Calculated properties

amorphous InGaZnO4 with 6.9 OH per nm², band of the rock of CH3 bonded to Sn (the higher in wavenumber of 2 such; 2 modes per cell) at the reacting site after the step O-SnMe3* + H2O → O-SnMe2(OH)* + CH4 (earlier: SnMe4 binds at O-H and loses Me as CH4), 1.2 nm² cell | GGA-PBEsol (remark: such values missed their lab check in r2SCAN+rVV10; one small patch, and a learned potential made the glass; another conformer than in r2SCAN+rVV10; the product may have lower forms) | harmonic vibrational frequency (intensity-weighted average): 794 cm⁻¹
lone Zr adatom on stepped Rh(111) at the B step (triangular microfacet) | transition-state theory on PBEsol (remark: the same calculation in r2SCAN+rVV10 missed its lab check on barriers) | ledge-diffusion hop rate per path along the step bottom at 25 °C: 4.4e+06 s⁻¹ | ledge-diffusion hop rate per path along the step bottom at 100 °C: 5.6e+07 s⁻¹ | ledge-diffusion hop rate per path along the step bottom at 250 °C: 1e+09 s⁻¹ | ledge-diffusion hop rate per path along the step bottom at 400 °C: 5.2e+09 s⁻¹
α-quartz SiO2 in P3221, C on Si's site next to Mg on Si's site, in its lowest form at each charge | DD-r²SCAN (remark: not checked against measurements) | relaxation volume (charge state -1, electron reservoir at the VBM): 13.6 Å³ | relaxation volume for q = -1, EF at the CBM: -7.1 Å³
amorphous In-Ga-Zn oxide (In:Ga:Zn = 1:4:1), O atom (bonded to 3 Ga; 3.63 Å from the defect) at an O vacancy holding one H (charge -1; as H on metal; the missing O was bonded to 2 Ga and 1 Zn; nearest metals Zn at 1.6 Å, Ga at 1.7 Å, Ga at 1.9 Å, Ga at 3.2 Å and Ga at 3.2 Å) | HSE06 on r²SCAN geometries (remark: such values missed their lab check; a learned potential made the glass; metals trap two of the electrons, and in HSE06 such forms are almost never as stable as charge +1) | NQCC C_Q for ¹⁷O: 5.44 MHz
Zn on Hf's site near the interface of amorphous HfO2 on amorphous InGa3Zn2O8, 1.0 Å into the amorphous HfO2 from interface 1, at a site bonded to 5 O | HSE (remark: one site in one model; involves a charge at which the stack's own anions bond to each other; not converged with the cell's size; this method missed its lab check) | U_eff (q = -1): -1.13 eV
monoclinic HfO2 in P21/c, La on Hf's site next to interstitial Cu, net spin 1 μB at charge -1 and 0 μB at charge -2 | r²SCAN (remark: one charge is never the lowest (negative U); such barriers missed their lab check, and real ones can be far lower) | classical barrier to electron trapping by the defect in charge state -1, from configuration-coordinate curves: 0.03 eV | Marcus electron-capture barrier, q = -1: 0.03 eV
fluorinated monoclinic ZrO2(-111), with 18.0 F per nm², reaction Zr(NMe3)* + 4 F* → Zr vacancy + ZrF4(NMe3)(g) at a top Zr atom (originally bonded to 6 F; already out on the surface, 6.4 Å from its lattice site), in a rebuilt form of the surface, 1.33 nm² cell | HSE06-D3(BJ)//r²SCAN+rVV10 (remark: not checked against measurements; the surface has many rebuilt forms, and lower ones may exist; the surface is metastable, as it has a lower form) | etch product desorption energy: 3.10 eV
reaction Ni(CO)* → Ni* + CO* on Ni-terminated δ-Ni2Si(100) (axes b < a < c) precovered with 15.3 Si per nm², A = 1.05 nm² | RPBE//rev-vdW-DF2 (remark: the surface itself rearranges; the barrier may be far too high, as the path may not begin at the reactant's lowest pose; the top lies below the separated reactants or products) | reverse activation barrier from the separately adsorbed products: -0.05 eV
GeSe (amorphous), reaction Ge-Se + H2 → Ge-H + H-Se of one molecule with one Ge-Se bond, attack on Ge bonded to 2 Se and 1 Ge, at one 2.53 Å bond chosen for a low-energy TS, the leaving Se linking 2 Ge at 99° | r²SCAN+rVV10 (remark: not checked against measurements; a learned potential made the glass) | energy of the pre-reaction complex relative to the gas-phase molecule and the bare glass: 0.01 eV
AlN, complex of boron on the aluminum site and silicon on the aluminum site, charge +1, C1 symmetry, local vibrational mode: the 3rd highest of 4, mostly of atoms other than the defect's B and Si, in a phonon gap | r²SCAN (remark: its lab check passed, but had no case like this) | isotopic shift in harmonic frequency on replacing ¹⁴N with ¹⁵N at a site 1.55 Å from the defect's B: -5.5 cm⁻¹
bare rutile TiO2(110), ordered monolayer of the thiol C11H24S (R-SH → RS* + H*, R = undecyl, H* on a surface anion) | r²SCAN+rVV10 on rev-vdW-DF2 geometries (remark: this kind of calculation missed its lab check; sensitive to the slab's thickness; at one density or more, not every molecule is bonded to the surface; at one density or more, protons moved, so the layer isn't quite the equation's product) | grafting density giving the lowest per-molecule energy (of 2.61, 3.49 and 5.23): 2.61 molecules/nm²
a shorted capacitor of wurtzite AlN (0001) between Pt(111) electrodes, 8 cation planes thick, fcc Pt strained to fit the film, abrupt single-domain model, with 1/3 N removed and 1/3 O added for each outermost cation at its top interface, polarized away from the top interface | r²SCAN+rVV10 (remark: the same calculation in HSE06 missed its lab check; an electrode reconstructed) | electron barrier height for polarization directed away from the interface: 3.39 eV | Schottky barrier for electrons ΦBn (P toward the contact): 3.51 eV | hole barrier height for polarization directed away from the interface: 1.55 eV | hole Schottky barrier height with polarization pointing toward the interface: 1.42 eV
amorphous In-Ga-Zn oxide (In:Ga:Zn = 5:1:6), In atom (neighbours O at 2.03, 2.16, 2.17, 2.18, 2.25 and 2.36 Å; nearest metal In at 3.15 Å; 5.31 Å from the defect) at an O vacancy with one H 4.0 Å away (charge 0; as H on metal; the missing O was bonded to 4 Zn; the metals nearest to the vacant site are Zn at 1.7 Å, Zn at 1.9 Å, Zn at 2.0 Å, In at 2.5 Å and Zn at 3.2 Å) | r²SCAN (remark: a learned potential made the glass; it may ionize in a larger cell; this form is never the stable one in HSE06) | s-channel spin population in the atom's projector augmented-wave sphere: 0.003 electrons | spin-up minus spin-down p occupancy of the atom's PAW sphere: 0.002 electrons | on-site d spin population (PAW sphere): 0.001 electrons
reaction CuO(cod)* → CuO* + cod* on Cu(111), cod: 1,5-cyclooctadiene | rev-vdW-DF2 (remark: the saddle has no imaginary mode on a rigid slab) | Cu-C separation at the saddle point for the dissociating bond: 3.84 Å | net adsorbate charge at the transition state from Bader analysis: -0.67 e | change in forward activation energy on including zero-point energy: -0.05 eV
the reaction 4 [Al(N(CH3)2)3]2(g) + TaBr5(g) → Al3Ta(s) + 5 Al(N(CH3)2)2Br(g) + 7 HN(CH3)2(g) + 7 CH3NCH2(g) | optB88-vdW//rev-vdW-DF2 (remark: this method missed its lab check, putting depositions too far uphill) | ΔE_rxn (electronic): 17.99 eV | Gibbs free energy of reaction at 200 °C and 1 bar partial pressure of each gas: 5.18 eV | Gibbs free energy of reaction at 300 °C and 1 bar partial pressure of each gas: 2.71 eV | Gibbs free energy of reaction at 400 °C and 1 bar partial pressure of each gas: 0.26 eV
Ge, complex of substitutional arsenic and substitutional phosphorus, M_tot = 1 μ_B at q = +1, M_tot = 0 μ_B at q = 0, metastable state at q = 0 | r²SCAN + one-dimensional multiphonon theory with HSE06 coupling (remark: the pair isn't bound at some charges; from an extrapolated curve; other routes probably dominate; such values missed their lab check badly, and real capture can be far faster) | direct MPE electron capture cross section at 300 K (initial charge +1): 3.2e-14 cm²